| Crystal | Symmetry | System | Theory | Remark | Substitution energy [eV] |
|---|---|---|---|---|---|
| PdIn | Pm3̄m | point defect Ca_In, 1 out of 16 | AM05 | doubtful: it includes the strain energy of another functional's geometry | -0.5 |
| Ga6NP2As3 | Pm | Al substituting for Ga (site 6 of 6), 1 in 12 | PBEsol | - | -0.3 |
| MgPb6S7 | P-1 | Sb substituting for S (site 4 of 4), 1 in 14 | r2SCAN+rVV10+SOC | doubtful: it includes the strain energy of another functional's geometry | 2.6 |
| Sc₂MnTeO₈ | Cmmm | vanadium substituting for tellurium, 1 out of 4 | r2SCAN+rVV10 | - | -2.4 |
| 1T-NbS2 | P-3m1 | Br substituting for S, 1 in 18 | HSE06+D3(BJ) | - | -0.7 |
| PdNF | P1̄ | point defect Cl_F, 1 out of 12 | HSE06 | doubtful: it includes the strain energy of another functional's geometry | 1.3 |
| cubic Laves phase PuRh₂ | - | point defect Ni_Rh, 1 out of 16 | PET-OMat-S (machine-learned potential) | - | 0.0 |
| Ca₃Zn₂Ga₉ | C2/m | point defect In_Ga (12-fold site), 1 out of 18 | SCAN+rVV10 | doubtful: it includes the strain energy of another functional's geometry | -0.1 |
| L12 Fe₃Pt | Pm3̄m | point defect Ti_Fe, 1 out of 24 | PBEsol | doubtful | -1.5 |
| LuPdAs | P31m | Au substituting for Pd, 1 in 9 | WC | doubtful: it includes the strain energy of another functional's geometry | 1.1 |
| Ti₃TaIn₂ | P4/mmm | vanadium substituting for tantalum, 1 out of 4 | HSE06 | - | 0.0 |
| Ta₂NbMo₅ | I4/mmm | point defect Hf_Nb, 1 out of 4 | HSE06 | - | 0.7 |
| Ca₈As₅Se | I4̄ | point defect Bi_As (site 1 of 2), 1 out of 10 | r²SCAN | - | 1.0 |
| Ag5Cu2 | R-3m | Pd substituting for Ag (site 1 of 3), 1 in 20 | PET-MAD-S 1.6 (machine-learned potential) | - | -0.3 |
| NaMgLaTeO6 | P21/m | Cs substituting for Na, 1 in 4 | HSE06 | doubtful: it includes the strain energy of another functional's geometry | 1.3 |
| GaBNP | Pmc2₁ | point defect Al_B, 1 out of 8 | PBEsol | - | -0.7 |